{"compound": "ordered ZnSi0.5Ge0.5N2", "space_group": "No. 4", "method": "PET-MAD-S 1.6 (machine-learned potential)", "energy of mixing from ZnGeN2 and ZnSiN2 in the P21/c structure [meV/atom]": 3.222}